Calculated properties

monoclinic Be$_2$Si$_2$AsP$_3$ [C2] by DFT (r2SCAN) -> mass density 2.92 g/cm³, formation energy ΔE$_{cp}$ relative to the most competing phases 4 meV atom⁻¹, E$_{coh}$ 4.15 eV/atom
tetragonal Ge$_{17}$Se$_2$ [P$\bar{4}$m2] by r2SCAN+rVV10 -> mass density 5.22 g/cm³, formation energy ΔE$_{cp}$ relative to the most competing phases 30 meV atom⁻¹, E$_{coh}$ 3.94 eV/atom
tetragonal SnRu$_2$Sc$_3$Cs [I4/mmm] by DFT-PBEsol -> mass density 5.76 g/cm³, formation energy ΔE$_{cp}$ relative to the most competing phases 95 meV atom⁻¹, DOS at E$_F$ 0.58 per eV per atom
Zr3Pt2CuIn2Sb [Cm] by DFT (r2SCAN) -> mass density 9.41 g/cm³, formation energy ΔE$_{cp}$ relative to the most competing phases 11 meV atom⁻¹, E$_{coh}$ 5.25 eV/atom
rhombohedral Cs$_2$B$_4$C$_5$N$_3$ [R$\bar{3}$m] by r2SCAN+rVV10 -> mass density 2.68 g/cm³, formation energy ΔE$_{cp}$ relative to the most competing phases 33 meV atom⁻¹, E$_{coh}$ 6.36 eV/atom, DOS at E$_F$ 0.15 per eV per atom
La4GaTe3 [P2/c] by r2SCAN+rVV10 -> mass density 6.26 g/cm³, formation energy ΔE$_{cp}$ relative to the most competing phases 10 meV atom⁻¹, E$_{coh}$ 5.01 eV/atom, DOS at E$_F$ 0.38 per eV per atom
tetragonal ThBe$_4$O$_6$ [I$\bar{4}$2m] by DFT (r2SCAN) -> mass density 6.06 g/cm³, formation energy ΔE$_{cp}$ relative to the most competing phases 179 meV atom⁻¹, E$_{coh}$ 6.60 eV/atom
triclinic In$_8$Zn$_4$Se$_{15}$S [P1] by DFT (r2SCAN) -> mass density 5.21 g/cm³, formation energy ΔE$_{cp}$ relative to the most competing phases 2 meV atom⁻¹, E$_{coh}$ 3.12 eV/atom
trigonal Pb$_2$Zr$_6$C$_5$ [P$\bar{3}$m1] by DFT (r2SCAN) -> mass density 8.05 g/cm³, formation energy ΔE$_{cp}$ relative to the most competing phases 44 meV atom⁻¹, E$_{coh}$ 6.82 eV/atom, DOS at E$_F$ 0.26 per eV per atom
Y2MgSe4 [Fd-3m] by DFT (r2SCAN) -> mass density 4.37 g/cm³, formation energy ΔE$_{cp}$ relative to the most competing phases 2 meV atom⁻¹, E$_{coh}$ 4.85 eV/atom
tetragonal AlGa$_2$Zr [I4/mmm] by DFT (r2SCAN) -> mass density 6.25 g/cm³, formation energy ΔE$_{cp}$ relative to the most competing phases 92 meV atom⁻¹, E$_{coh}$ 4.21 eV/atom, DOS at E$_F$ 0.28 per eV per atom
orthorhombic Sr$_2$NaAsF$_{10}$ [Cmcm] by DFT (r2SCAN) -> mass density 4.33 g/cm³, E$_{coh}$ 4.21 eV/atom
Co8Ni [I4/mmm] by DFT (r2SCAN) -> mass density 9.04 g/cm³, formation energy ΔE$_{cp}$ relative to the most competing phases 18 meV atom⁻¹, E$_{coh}$ 4.71 eV/atom, DOS at E$_F$ 0.75 per eV per atom
SrTiO3 [R-3] by r2SCAN+U+rVV10 -> mass density 4.64 g/cm³, formation energy ΔE$_{cp}$ relative to the most competing phases 138 meV atom⁻¹ [experiment: SrTiO3 (Pm-3m): density 5.13 g/cm³ (specific gravity)]
tetragonal Al$_{16}$Mo$_8$ScLa$_3$ [I4/mmm] by DFT (r2SCAN) -> mass density 5.57 g/cm³, formation energy ΔE$_{cp}$ relative to the most competing phases 72 meV atom⁻¹, E$_{coh}$ 4.57 eV/atom, DOS at E$_F$ 0.52 per eV per atom
orthorhombic In$_3$Au$_2$Na [Cmcm] by DFT (r2SCAN) -> mass density 9.31 g/cm³, formation energy ΔE$_{cp}$ relative to the most competing phases 50 meV atom⁻¹, E$_{coh}$ 2.83 eV/atom, DOS at E$_F$ 0.35 per eV per atom
monoclinic Ga$_{15}$CuAs$_{15}$At [Cm] by r2SCANh -> mass density 5.49 g/cm³, formation energy ΔE$_{cp}$ relative to the most competing phases 47 meV atom⁻¹
NaSr2AsO4 [Pmn21, No. 31] by DFT (r2SCAN) -> mass density 4.47 g/cm³, formation energy ΔE$_{cp}$ relative to the most competing phases -20 meV atom⁻¹, E$_{coh}$ 4.75 eV/atom
cubic NiCoMnSi [F$\bar{4}$3m] by DFT (r2SCAN) -> mass density 7.30 g/cm³, formation energy ΔE$_{cp}$ relative to the most competing phases 43 meV atom⁻¹, E$_{coh}$ 4.78 eV/atom, DOS at E$_F$ 0.34 per eV per atom
ZnCoS2 [I-42d] by DFT (r2SCAN) -> mass density 4.15 g/cm³, formation energy ΔE$_{cp}$ relative to the most competing phases 15 meV atom⁻¹, E$_{coh}$ 3.76 eV/atom
tetragonal VNb$_4$Si$_3$ [I4/mcm] by DFT (r2SCAN) -> mass density 6.87 g/cm³, formation energy ΔE$_{cp}$ relative to the most competing phases 10 meV atom⁻¹, E$_{coh}$ 6.26 eV/atom, DOS at E$_F$ 0.41 per eV per atom
monoclinic dilead trioxide [P2/m] by DFT (r2SCAN) -> mass density 9.12 g/cm³, E$_{coh}$ 3.92 eV/atom [experiment: Pb2O3 (P21/c): density 10.05 g/cm³ (298 K)]
orthorhombic Ni$_2$SbAs [Pmmn] by DFT (r2SCAN) -> mass density 8.36 g/cm³, formation energy ΔE$_{cp}$ relative to the most competing phases 16 meV atom⁻¹, E$_{coh}$ 3.94 eV/atom, DOS at E$_F$ 0.45 per eV per atom
cupric molybdate-III by r2SCAN+U -> mass density 5.56 g/cm³, formation energy ΔE$_{cp}$ relative to the most competing phases -9 meV atom⁻¹
cubic Nb$_4$Sc$_4$Ba$_7$KO$_{24}$ [P$\bar{4}$3m] by DFT-PBEsol -> mass density 5.87 g/cm³, formation energy ΔE$_{cp}$ relative to the most competing phases 16 meV atom⁻¹, DOS at E$_F$ 0.36 per eV per atom
cubic InZr$_3$N [Pm$\bar{3}$m] by DFT (r2SCAN) -> mass density 7.29 g/cm³, formation energy ΔE$_{cp}$ relative to the most competing phases 98 meV atom⁻¹, E$_{coh}$ 5.81 eV/atom, DOS at E$_F$ 0.81 per eV per atom
orthorhombic SnAg$_2$BaS$_4$ [I222] by r2SCAN+rVV10 -> mass density 5.04 g/cm³, formation energy ΔE$_{cp}$ relative to the most competing phases -31 meV atom⁻¹, E$_{coh}$ 3.97 eV/atom [experiment: density 4.994 g/cm³ (orthorhombic, directly measured density)]
tetragonal NbAg$_3$Se$_4$ [P$\bar{4}$2m], no spin by DFT (r2SCAN) -> mass density 5.63 g/cm³, E$_{coh}$ 3.60 eV/atom
tetragonal Co$_2$Nd$_2$BaSi$_2$ [I4/mmm] by r2SCAN+rVV10 -> mass density 5.69 g/cm³, formation energy ΔE$_{cp}$ relative to the most competing phases 42 meV atom⁻¹, DOS at E$_F$ 0.30 per eV per atom
monoclinic MnAs$_2$O$_4$ [P2$_1$/c] by r2SCAN+U -> mass density 4.10 g/cm³
rhombohedral Rh$_3$Mn$_2$CoO$_8$ [R$\bar{3}$m] by DFT (r2SCAN) -> mass density 6.56 g/cm³, formation energy ΔE$_{cp}$ relative to the most competing phases 54 meV atom⁻¹, E$_{coh}$ 4.91 eV/atom
CaMg2B14C6N8 [P-3] by DFT (r2SCAN) -> mass density 2.35 g/cm³, E$_{coh}$ 6.37 eV/atom